Calculated properties

[harmonic transition-state theory on optB88-vdW//rev-vdW-DF2] reaction Rh(C2H4)2(acac)* → Rh(C2H4)2* + acac* on Rh(111) precovered with 5.7 NH per nm², 1.57 nm² cell, acac: acetylacetonate (remark: the same calculation in rev-vdW-DF2 missed its lab check on clean surfaces' barriers; the barrier may be far too high, as the path may not begin at the reactant's lowest pose; may be too fast, as any rise to the separated fragments isn't counted): 200 °C forward rate constant, log10(k/s⁻¹) = 0.0, 300 °C forward rate constant, log10(k/s⁻¹) = 2.0, 400 °C forward rate constant, log10(k/s⁻¹) = 3.4
[harmonic transition-state theory on r²SCAN+rVV10//rev-vdW-DF2] reaction Ru(acac)3* → Ru(CH3C(O)CHC(CH2)O)(acac)2* + H* on Ru(10-15) precovered with 5.9 O per nm², 1.69 nm² cell, acac: acetylacetonate (remark: the same calculation in rev-vdW-DF2 missed its lab check on clean surfaces' barriers; the layer rearranges into a higher form than its reference, and a lower one may exist; the search may have missed a lower arrangement of the layer; may be too fast, as any rise to the separated fragments isn't counted): 200 °C forward rate constant, log10(k/s⁻¹) = 9.8, 300 °C forward rate constant, log10(k/s⁻¹) = 10.2, 400 °C forward rate constant, log10(k/s⁻¹) = 10.4, log10(reaction probability per collision from the gas) at 300 °C, site blocking by the layer ignored = 0.0
[harmonic transition-state theory on RPBE//rev-vdW-DF2] elementary step MoOF4* → MoF4* + O* on CH3-covered Mo(110) with 7.1 preadsorbed CH3 per nm², simulation cell of 1.12 nm² in the surface plane (remark: the layer rearranges into a higher form than its reference, and a lower one may exist; may be too fast, as any rise to the separated fragments isn't counted; the reactant is unbound in this method, so this means little): 200 °C forward rate constant, log10(k/s⁻¹) = 8.7, 300 °C forward rate constant, log10(k/s⁻¹) = 9.4, 400 °C forward rate constant, log10(k/s⁻¹) = 9.8
[harmonic transition-state theory on r²SCAN+rVV10//rev-vdW-DF2] the reaction cyclo[CCH2CH2CHCHCHCH2CH]* + O* → cyclo[CCH2CH2CCHCH2CHCH]* + OH* on Ir(100) (remark: the same calculation in rev-vdW-DF2 missed its lab check on barriers): log10 of the forward rate constant in s⁻¹ at 200 °C, per site at unit coverages = 5.7, log10 of the forward rate constant in s⁻¹ at 300 °C, per site at unit coverages = 6.9, log10 of the forward rate constant in s⁻¹ at 400 °C, per site at unit coverages = 7.7, log10 of the reverse rate constant in s⁻¹ at 300 °C, per site at unit coverages = 1.6